Compound & Space group & System & Functional & Remark & Result \\
\hline
PdLa & Cmcm & J ⟂ [001] within the (110) surface plane, single crystal, Fuchs-Sondheimer-type diffuse surfaces with p = 0 & r2SCAN + a Boltzmann size-effect model & not checked against measurements; its bulk resistivity comes from a calculation that missed its lab check & thin-film resistivity at 295 K (5 nm thick) 44.2 μΩ cm; thin-film resistivity at 295 K (10 nm thick) 36.8 μΩ cm; thin-film resistivity at 295 K (20 nm thick) 33.1 μΩ cm \\
PtIn2 & Fm-3m & (111) top surface, current along [10-1], single crystal with fully diffuse surfaces & r2SCAN + a Boltzmann size-effect model & not checked against measurements; its bulk resistivity comes from a calculation that missed its lab check & thin-film resistivity at 295 K (5 nm thick) 15.8 μΩ cm; thin-film resistivity at 295 K (10 nm thick) 10.7 μΩ cm; thin-film resistivity at 295 K (20 nm thick) 8.06 μΩ cm \\
NbRh & Pmma & (010) top surface, current in that plane and perpendicular to [001], single crystal with fully diffuse surfaces & PBEsol + a Boltzmann size-effect model & not checked against measurements; its bulk resistivity comes from a calculation that missed its lab check; the lattice has imaginary phonons at 295 K in one or more functionals & thin-film resistivity at 295 K (5 nm thick) 58.0 μΩ cm; thin-film resistivity at 295 K (10 nm thick) 53.4 μΩ cm; thin-film resistivity at 295 K (20 nm thick) 51.2 μΩ cm \\
Cu$_3$Mg$_2$Si & P6$_3$/mmc & single-crystalline, (0001) top surface, I ∥ [11$\bar{2}$0], specularity parameter p = 0 at all surfaces & r2SCAN + a Boltzmann size-effect model & not checked against measurements; its bulk resistivity comes from a calculation that missed its lab check & thin-film resistivity at 295 K (5 nm thick) 22.0 μΩ cm; thin-film resistivity at 295 K (10 nm thick) 16.8 μΩ cm; thin-film resistivity at 295 K (20 nm thick) 13.7 μΩ cm \\
L12 Ir$_3$Ti & Pm$\bar{3}$m & orientation-averaged, single crystal, diffuse surface scattering (p = 0) & PBEsol + a Boltzmann size-effect model & not checked against measurements; its bulk resistivity comes from a calculation that missed its lab check & thin-film resistivity at 295 K (5 nm thick) 19.1 μΩ cm; thin-film resistivity at 295 K (10 nm thick) 15.2 μΩ cm; thin-film resistivity at 295 K (20 nm thick) 13.2 μΩ cm; thin-film resistivity at 295 K (50 nm thick) 12.0 μΩ cm \\
CrB-type zirconium monosilicide & - & single-crystalline, (001) top surface, I ∥ [100], specularity parameter p = 0 at all surfaces & r2SCAN + a Boltzmann size-effect model & not checked against measurements; its bulk resistivity comes from a calculation that missed its lab check & thin-film resistivity at 295 K (5 nm thick) 49.8 μΩ cm; thin-film resistivity at 295 K (10 nm thick) 32.8 μΩ cm; thin-film resistivity at 295 K (20 nm thick) 23.6 μΩ cm \\
MAX-phase AlTi$_2$N & - & single-crystalline, (0001) top surface, I ∥ [11$\bar{2}$0], specularity parameter p = 0 at all surfaces & r2SCAN + a Boltzmann size-effect model & not checked against measurements; its bulk resistivity comes from a calculation that missed its lab check & thin-film resistivity at 295 K (5 nm thick) 22.2 μΩ cm; thin-film resistivity at 295 K (10 nm thick) 18.9 μΩ cm; thin-film resistivity at 295 K (20 nm thick) 17.3 μΩ cm \\
B2 AgMg & - & J ⟂ [001] within the (110) surface plane, single crystal, Fuchs-Sondheimer-type diffuse surfaces with p = 0 & r2SCAN + a Boltzmann size-effect model & not checked against measurements; its bulk resistivity comes from a calculation that missed its lab check & thin-film resistivity at 295 K (5 nm thick) 11.1 μΩ cm; thin-film resistivity at 295 K (10 nm thick) 7.92 μΩ cm; thin-film resistivity at 295 K (20 nm thick) 5.92 μΩ cm \\
L12 Al3Zr & Pm-3m & (110) top surface, current along [001], single crystal with fully diffuse surfaces & r2SCAN + a Boltzmann size-effect model & not checked against measurements; its bulk resistivity comes from a calculation that missed its lab check & thin-film resistivity at 295 K (5 nm thick) 19.5 μΩ cm; thin-film resistivity at 295 K (10 nm thick) 14.7 μΩ cm; thin-film resistivity at 295 K (20 nm thick) 12.2 μΩ cm \\
Ag$_2$CaGe$_2$ & I4/mmm & J ⟂ [010] within the (100) surface plane, single crystal, Fuchs-Sondheimer-type diffuse surfaces with p = 0 & r2SCAN + a Boltzmann size-effect model & not checked against measurements; its bulk resistivity comes from a calculation that missed its lab check & thin-film resistivity at 295 K (5 nm thick) 16.8 μΩ cm; thin-film resistivity at 295 K (10 nm thick) 13.1 μΩ cm; thin-film resistivity at 295 K (20 nm thick) 10.9 μΩ cm \\
rock salt zirconium monophosphide & - & J ⟂ [1$\bar{1}$0] within the (110) surface plane, single crystal, Fuchs-Sondheimer-type diffuse surfaces with p = 0 & r2SCAN + a Boltzmann size-effect model & not checked against measurements; its bulk resistivity comes from a calculation that missed its lab check & thin-film resistivity at 295 K (5 nm thick) 33.4 μΩ cm; thin-film resistivity at 295 K (10 nm thick) 30.5 μΩ cm; thin-film resistivity at 295 K (20 nm thick) 29.1 μΩ cm \\
Pd$_2$Ta & Immm & single-crystalline, (111) top surface, I ∥ [1$\bar{1}$0], specularity parameter p = 0 at all surfaces & r2SCAN + a Boltzmann size-effect model & not checked against measurements; its bulk resistivity comes from a calculation that missed its lab check & thin-film resistivity at 295 K (5 nm thick) 21.5 μΩ cm; thin-film resistivity at 295 K (10 nm thick) 17.1 μΩ cm; thin-film resistivity at 295 K (20 nm thick) 14.8 μΩ cm \\
Ta2N & P-3m1 & (0001) top surface, current along [11-20], single crystal with fully diffuse surfaces & r2SCAN + a Boltzmann size-effect model & not checked against measurements; its bulk resistivity comes from a calculation that missed its lab check & thin-film resistivity at 295 K (5 nm thick) 36.0 μΩ cm; thin-film resistivity at 295 K (10 nm thick) 29.1 μΩ cm; thin-film resistivity at 295 K (20 nm thick) 25.5 μΩ cm \\
Ta2AlC MAX phase & P63/mmc & (10-11) top surface, current in that plane and perpendicular to [-12-10], single crystal with fully diffuse surfaces & r2SCAN + a Boltzmann size-effect model & not checked against measurements; its bulk resistivity comes from a calculation that missed its lab check & thin-film resistivity at 295 K (5 nm thick) 98.6 μΩ cm; thin-film resistivity at 295 K (10 nm thick) 75.6 μΩ cm; thin-film resistivity at 295 K (20 nm thick) 62.8 μΩ cm \\
Cd$_2$Lu & P6/mmm & orientation-averaged, single crystal, diffuse surface scattering (p = 0) & RPBE + a Boltzmann size-effect model & not checked against measurements; its bulk resistivity comes from a calculation that missed its lab check; the phonons aren't converged; the lattice has imaginary phonons at 295 K in one or more functionals & thin-film resistivity at 295 K (5 nm thick) 28.2 μΩ cm; thin-film resistivity at 295 K (10 nm thick) 22.5 μΩ cm; thin-film resistivity at 295 K (20 nm thick) 19.5 μΩ cm; thin-film resistivity at 295 K (50 nm thick) 17.8 μΩ cm \\
Pd$_2$LaSi$_2$ & I4/mmm & orientation-averaged, single crystal, diffuse surface scattering (p = 0) & r2SCAN + a Boltzmann size-effect model & not checked against measurements; its bulk resistivity comes from a calculation that missed its lab check & thin-film resistivity at 295 K (5 nm thick) 33.8 μΩ cm; thin-film resistivity at 295 K (10 nm thick) 27.0 μΩ cm; thin-film resistivity at 295 K (20 nm thick) 23.5 μΩ cm; thin-film resistivity at 295 K (50 nm thick) 21.4 μΩ cm \\